Within rev-vdW-DF2, the dissociation of adsorbed N₂H₄ into adsorbed NH₂NH and H on CH₂CHCH₂-precovered Ir(211) (1.8 CH₂CHCH₂ per nm²) (lateral cell area: 1.09 nm²) (remark: this method missed its lab check on clean surfaces' barriers) is found to have an activation barrier relative to the adsorbed reactant of 0.55 eV, a reverse barrier referenced to the products adsorbed separately of 1.26 eV and a transition-state destabilization relative to the clean surface, both energies referenced to the gas (positive = less stable) of 0.39 eV.
Within RPBE, a single Zr adatom on the Si-terminated (130) surface of C49-ZrSi₂ (ideal surface with the energetically preferred termination) (remark: the same calculation in r2SCAN missed its lab check on pure metals' adatoms; its lowest form is Si vacancy plus Si adatom plus Zr adatom; a lower path may exist; may depend on the cell's size; uses lower magnetic states in which it wasn't relaxed; this ideal face wouldn't be stable in equilibrium) is found to have a transition-state energy relative to the unreconstructed defect for migration perpendicular to [001] of 2.24 eV.